Calculated properties

r2SCAN run on LaNi6Ga6 (space group Immm) finished: volume-normalised absorption cross-section of a small spherical particle in water over 400–700 nm = 17 μm²/μm³, volume-normalised absorption cross-section of a small spherical particle in water over 700–1350 nm = 4.4 μm²/μm³